Simulation summary

Calculations on orthorhombic Ag₂Al₆AsP₃Te₄ [Fmm2, #42] with DFT-LDA (remark: doubtful: it includes the strain energy of another functional's geometry) yield an enthalpy of mixing ΔH_mix from the P4̄m2 end members AgAl₃As₂Te₂ and AgAl₃P₂Te₂ of 0.997 meV atom⁻¹.